r²SCAN ΔSCF on r²SCAN+rVV10 geometries predicts that a surface Ta atom (bonded to 10 Ta, and to 2 C and Pt of the adsorbate; 0.1 Å above the adsorbate-free surface's top heavy atom; one of 2 alike) beside reacted Pt(MeCp)Me3 (split into C8H13Pt (on Ta) and CH3 (on Ta)) on bare Ta(110) slab (adsorbate coverage of 0.81 per nm²) (remark: its lab check passed, but had no case like this; other products may be lower) has a Ta 4f7/2 BE (vs. EF, one-point calibration to experiment) of 22.18 eV, a XPS chemical shift of Ta 4f7/2 from the substrate component of 0.62 eV, a Ta 4f7/2 XPS shift due to initial-state effects, measured from the substrate's own peak of 0.66 eV and a final-state term of ΔEB(Ta 4f7/2) relative to the substrate peak of -0.04 eV.

r²SCAN ΔSCF on r²SCAN+rVV10 geometries gives a Ta atom (in Cl4Ta; bonded to 4 Cl, and to 4 Cu of the surface) of the adsorbed product of the step TaCl5 → TaCl4* + Cl* on bare Cu(111) (coverage 1.14 per nm²) (remark: its lab check passed, but had no case like this; its calibration, in a metal, may not carry over; the product may have lower forms; less sure for a transition metal in a compound) a Ta 4f7/2 BE (vs. EF, one-point calibration to experiment) of 24.39 eV.

r²SCAN ΔSCF on r²SCAN+rVV10 geometries gives a surface Ta atom (bonded to 3 N, and to Cl of the adsorbate; level with the adsorbate-free surface's top heavy atom; one of 5 alike) beside reacted HfCl4 (split into Cl2Hf (on Ta) and 2 × Cl (on Ta)) on bare θ-TaN(0001), ending in Ta (adsorbate coverage of 1.12 per nm²) (remark: its lab check passed, but had no case like this; the surface is metastable, as it has a lower form; its calibration, in a metal, may not carry over; other products may be lower) a Ta 4f7/2 BE (vs. EF, one-point calibration to experiment) of 22.77 eV.

RPBE ΔSCF on r²SCAN+rVV10 geometries gives a Ta atom (bonded to 5 F, and to N of the surface) of intact adsorbed TaF5 on bare TiN(100) (coverage 0.86 per nm²) (remark: its lab check passed, but had no case like this; its calibration, in a metal, may not carry over; less sure for a transition metal in a compound) a Ta 4f7/2 BE (vs. EF, one-point calibration to experiment) of 25.46 eV.